Simulation summary

the reaction WOCl* → WO* + Cl* on Si-terminated tetragonal WSi2(112) was studied in harmonic transition-state theory on rev-vdW-DF2 (remark: this method missed its lab check on barriers), where its log10 of the forward rate constant in s⁻¹ (200 °C) equals 6.5, its log10 of the forward rate constant in s⁻¹ (300 °C) equals 7.5, its log10 of the forward rate constant in s⁻¹ (400 °C) equals 8.2 and its log10 of the backward rate constant in s⁻¹ (300 °C, per site at unit coverages) equals 7.7.
Within DD-RSH-CAM, a F-on-O substitution (F$_{O}$) in bromellite (BeO) (remark: the carriers may be the host's own; a further charge may be stable; this method missed its lab check) is found to have a highest stable charge of 1 e and a lowest stable charge of -1 e.
Within HSE06-D3(BJ)//r2SCAN+rVV10, the etch step (*O)Si(OH)3 + H3PO4(g) → *OH + Si(OH)3(OPO(OH)2)(g) (H3PO4 breaking the last Si-O back bond; once the site has reacted with 2 H2O) on α-cristobalite SiO2(101) with 4.9 single silanols per nm² (1.63 nm² cell) (remark: r2SCAN+rVV10 missed its lab check on barriers; a better way to the gas may need less) is found to have an overall barrier (largest rise from any state to a later one, desorption included) of 1.97 eV.
gaseous Mo(NtBu)2(NH2)2 (name: diamidobis(tert-butylimido)molybdenum) was studied in B2GP-PLYP-D3(BJ)//ωB97X-D3(BJ) (remark: not checked against measurements; spin-contaminated), where its vertical ionization energy equals 8.42 eV and its adiabatic ionization energy equals 7.83 eV.
the gas-phase dissociation Ta(NtBu)(OH)⁺ → Ta(NtBu) + OH⁺ was studied in ωB97M-V//ωB97X-D3(BJ) (remark: not checked against measurements), where its dissociation energy at 0 K equals 11.39 eV.
Within transition-state theory on r2SCAN+rVV10, the reaction Si(nPr)Cl3 → SiC3H7* + Cl* + Cl* + Cl* (Si(nPr)Cl3 = trichloro(propyl)silane) on bare Ru(0001) (1.01 nm² cell, gas at 10 Pa) (remark: this method missed its lab check on sticking probabilities; with estimated vibrations) is found to have a log10 of the prefactor of the reaction from the adsorbed state in s⁻¹ (250 °C) of 12.8 and a log10 of the rate constant of the reaction from the adsorbed state in s⁻¹ (250 °C) of 6.5.
Within r2SCAN on HSE06 geometries, a complex of a Mg-on-Si substitution and a missing Si atom (Mg$_{Si}$–V$_{Si}$) in 4H-SiC (4H polytype, charge +1, spin 3/2, on the quasi-cubic site of Si and the quasi-cubic site of Si, about C1 symmetry, nucleus: C with 3 Si at 1.85 to 1.87 Å and 1 Mg at 2.20 Å, 3.06 Å from the atom with the most spin) (remark: a state with opposed spins is lower; the ground state is unsure) is found to have a net spin on the atom (in its Voronoi cell) of 0.506 electrons.
Ti(N(CH3)2)3Cp adsorbed on Si-terminated C49-TiSi2(021) (axes a < c < b) was studied in detailed balance with unit sticking on rev-vdW-DF2 (remark: this method missed its lab check on binding energies), where its log10 of the desorption rate constant in s⁻¹ (200 °C) equals 8.7, its log10 of the desorption rate constant in s⁻¹ (300 °C) equals 10.7 and its log10 of the desorption rate constant in s⁻¹ (400 °C) equals 12.1.
An O atom (bonded to 4 In; 2.45 Å from the defect) at an O vacancy (charge +2; the missing O was bonded to 3 In and 1 Ga; nearest metals In at 2.2 Å, In at 2.3 Å, In at 2.4 Å, Ga at 2.4 Å and In at 3.1 Å) in In-Ga-Zn oxide (amorphous, 4:1:1 metal atomic ratio) was studied in DFT (r2SCAN) (remark: not checked against measurements; a learned potential made the glass; without the cell's charged background, about 0.2 eV higher per unit of positive charge; with the core hole its sign may differ), where its initial-state O 1s binding-energy shift (relative to its element's mean in the defect-free film) equals 0.23 eV and its initial-state O 1s binding-energy shift (relative to the same atom without the defect) equals 0.51 eV.
The reaction Si-H* + HfCp2Me2 → Si-Hf(C5H5)2Me* + CH4 (HfCp2Me2 = bis(cyclopentadienyl)dimethylhafnium) on Si(100)-(2×1), with one H on each dimer atom (1.18 nm² cell) was studied in optB88-vdW//r2SCAN+rVV10 (remark: r2SCAN+rVV10 missed its lab check on barriers), where its activation barrier (from the adsorbed state) equals 0.95 eV and its transition-state energy (relative to the separated reactants) equals 0.24 eV.
Within harmonic transition-state theory on r2SCAN+rVV10//rev-vdW-DF2, the reaction Mo(C6H6)(CO)3* → Mo(CO)3* + C6H6* on Mo(110) precovered with 11.4 O per nm² (1.75 nm² cell) (remark: the same calculation in rev-vdW-DF2 missed its lab check on clean surfaces' barriers; the layer rearranges into a higher form than its reference, and a lower one may exist; the layer has a lower arrangement that the search missed; the surface itself rearranges; only an estimate, as no saddle converged) is found to have a log10 of the forward rate constant in s⁻¹ (200 °C) of -15.4, a log10 of the forward rate constant in s⁻¹ (300 °C) of -10.3, a log10 of the forward rate constant in s⁻¹ (400 °C) of -6.8 and a log10 of the backward rate constant in s⁻¹ (300 °C, per site at unit coverages) of -10.0.
Within r2SCAN+rVV10//rev-vdW-DF2, the HfSi(210) surface reaction SiHCl* → SiH* + Cl* (Si-terminated slab, cell edges b < c < a) (remark: not checked against measurements) is found to have a reaction energy (each species adsorbed separately) of -0.12 eV.
a single Ir adatom on clean InP(110) was studied in r2SCAN+rVV10 in VASP (remark: this method missed its lab check on barriers; the adatom is metastable, as it's lower once it enters or rearranges the surface; it may sink or react before it hops; a lower route may have been missed; it lies within the top layers, so is no ordinary adatom), where its hopping diffusion barrier in the easiest direction equals 1.707 eV.
Within optB88-vdW//r2SCAN+rVV10, an inhibitor layer of aniline (bound by aniline + OH* → C6H6N* + H2O) on OH-terminated a-WO$_{3}$ (4.1 OH/nm²) as a model for tungsten native oxide (1.46 nm² periodic slab model) (remark: r2SCAN+rVV10 missed its lab check on layers' densities and losses; one patch of a glass that a learned potential made; this layer may not form) is found to have a reaction energy per added molecule (from 0 to 0.7 per nm²) of -0.14 eV, a reaction energy per added molecule (from 0.7 to 1.4 per nm²) of -0.34 eV, a reaction energy per added molecule (from 1.4 to 2 per nm²) of -0.12 eV, a reaction energy per added molecule (from 2 to 2.7 per nm²) of 0.02 eV and a reaction energy per added molecule (from 2.7 to 3.4 per nm²) of 0.42 eV.
Within rev-vdW-DF2, CH$_{3}$N on Al-terminated Al$_{3}$Ti(110) is found to have a net Bader charge on the adsorbate of -1.56 e, a work function change on adsorption (one adsorbate per 1.4 nm²) of -0.17 eV and a highest harmonic wavenumber of the adsorbate of 2941 cm-1.
Hf(NH$_{2}$)(ads) → Hf(NH)(ads) + H(ads) on HfN(100) with mixed Hf/N termination was studied in rev-vdW-DF2 (remark: the program warned about an electronic state; the barrier may be too low, as DFT didn't follow the whole path), where its N-H distance in the transition state (breaking bond) equals 1.37 Å, its magnitude of the transition state's imaginary frequency (rigid slab) equals 1357 cm-1, its net Bader charge on the adsorbate in the transition state equals -0.13 e and its zero-point correction to the forward barrier equals -0.16 eV.